| formula | system | theory | remark | length of the new Ge-H bond in the product [Å] |
|---|---|---|---|---|
| H-terminated Si₀.₅Ge₀.₅(100)-(2×1) surface with one H per dimer atom | etch step (*Ge)SiF3 + HF(g) → *GeH + SiF4(g) (HF breaking the last Si-Ge back bond; once the site has reacted with 2 HF), 1.22 nm² cell, Si site starting with 1.58, 1.59 and 1.59 Å bonds to F and one 2.37 Å bond to Ge | r2SCAN+rVV10 | one random arrangement of the alloy | 1.53 |